DFT results

InGaZnO4 in a low-density amorphous state at 5.53 g/cm³, Ga atom (bonded to 4 O; 3.72 Å from the defect) at interstitial H (charge -1; as a hydroxyl; nearest metals Ga at 2.4 Å, Zn at 2.5 Å, Zn at 2.5 Å, Zn at 2.9 Å and Ga at 3.1 Å) by HSE06 on r2SCAN geometries (remark: such values missed their lab check; a learned potential made the glass; it may ionize in a larger cell; metals trap two of the electrons, and in HSE06 such forms are almost never as stable as charge +1; includes a lasting rearrangement of the glass) → ⁷¹Ga quadrupolar coupling constant C_Q 15.9 MHz